First-principles data

ordered Rb₀.₇₅Na₀.₂₅F [R-3m, rhombohedral] by DFT-r2SCAN -> ion-clamped dielectric constant 2.03, frequency of the lowest-lying optical mode 54 cm⁻¹, ω_max(Γ) with LO–TO splitting 320 cm⁻¹, ν(Na) with the other atoms fixed 153 cm⁻¹
VO2F [Cc] by DFT-r2SCAN -> ion-clamped dielectric constant 4.89, frequency of the lowest Γ-point optical mode 81 cm⁻¹, ω_max(Γ) with LO–TO splitting 1049 cm⁻¹, maximum principal value of the vanadium Born effective charge tensor 7.82 e, largest principal refractive index 2.51
Hf₂ZrS₆ [C2/m, monoclinic] by DFT-r2SCAN -> ion-clamped dielectric constant 7.18, frequency of the lowest-lying optical mode 53 cm⁻¹, ω_max(Γ) with LO–TO splitting 347 cm⁻¹, largest principal refractive index 2.94, maximum principal value of the zirconium Born effective charge tensor 6.85 e
CdAlCl4 [P-1] by DFT-r2SCAN -> ion-clamped dielectric constant 3.04
CsLuF₄ [P2₁/c, monoclinic] by DFT-r2SCAN -> ion-clamped dielectric constant 2.18, frequency of the lowest Γ-point optical mode 15 cm⁻¹, ω_max(Γ) with LO–TO splitting 557 cm⁻¹
KGe₅As₅P₂ [Pmc2₁, orthorhombic] by DFT-r2SCAN -> ion-clamped dielectric constant 7.73
Tl₂BeCl₄ [Pnma, orthorhombic] by DFT-r2SCAN -> ion-clamped dielectric constant 3.71
Ca2PdTiO6 [R3] by DFT-r2SCAN -> ion-clamped dielectric constant 5.36, frequency of the lowest Γ-point optical mode 174 cm⁻¹, ω_max(Γ) with LO–TO splitting 659 cm⁻¹, average polar-mode frequency ⟨ω⟩ 269 cm⁻¹
cubic perovskite cesium lead chloride by DFT-r2SCAN -> ion-clamped dielectric constant 3.62
AcTeBr [Pmmn, orthorhombic] by DFT-r2SCAN -> ion-clamped dielectric constant 4.84
RbGe₃As₃ [Pnma, orthorhombic] by DFT-r2SCAN -> ion-clamped dielectric constant 10.12
LiBeBr₃ [C2/m, monoclinic] by DFT-r2SCAN -> ion-clamped dielectric constant 3.31
Lu(BF4)F2 [P21/m] by DFT-r2SCAN -> ion-clamped dielectric constant 1.96, frequency of the lowest Γ-point optical mode 40 cm⁻¹, ω_max(Γ) with LO–TO splitting 1178 cm⁻¹
NaHf₂N₃ [Immm, orthorhombic] by DFT-PBEsol -> ion-clamped dielectric constant 9.44, frequency of the lowest Γ-point optical mode 115 cm⁻¹, ω_max(Γ) with LO–TO splitting 630 cm⁻¹, average polar-mode frequency ⟨ω⟩ 193 cm⁻¹
Cs₃Na₃Lu₂F₁₂ [Ia-3d, cubic] by DFT-r2SCAN -> ion-clamped dielectric constant 2.00, frequency of the lowest Γ-point optical mode 30 cm⁻¹, ω_max(Γ) with LO–TO splitting 474 cm⁻¹
AuSiP [R3m, rhombohedral] by DFT-r2SCAN -> ion-clamped dielectric constant 12.51
barium perrhenate [P-3m1, trigonal] by DFT-r2SCAN -> ion-clamped dielectric constant 2.71, frequency of the lowest Γ-point optical mode 30 cm⁻¹, ω_max(Γ) with LO–TO splitting 1020 cm⁻¹
DyOBr [P4/nmm, tetragonal] by DFT-r2SCAN -> ion-clamped dielectric constant 3.93
alpha-cesium lead iodide [Pm-3m, cubic] by DFT-r2SCAN -> ion-clamped dielectric constant 5.39
Na₃(BF₄)F₂ [P2₁/m, monoclinic] by DFT-r2SCAN -> ion-clamped dielectric constant 1.78
LiCd₂BrCl₄ [P3m1, trigonal] by DFT-r2SCAN -> ion-clamped dielectric constant 3.14
LiBF4 [I41/a] by DFT-r2SCAN -> ion-clamped dielectric constant 1.78, frequency of the lowest-lying optical mode 59 cm⁻¹, ω_max(Γ) with LO–TO splitting 1174 cm⁻¹, vibrational frequency of lithium moving in phase with its own copies 376 cm⁻¹
ordered CoAs₀.₅P₁.₅ [P2₁, monoclinic] by DFT-r2SCAN -> ion-clamped dielectric constant 22.28, frequency of the lowest-lying optical mode 142 cm⁻¹, ω_max(Γ) with LO–TO splitting 492 cm⁻¹, largest principal refractive index 4.83, average Co BEC -5.15 e
WO(SeO3)2 [P1] by DFT-r2SCAN -> ion-clamped dielectric constant 4.58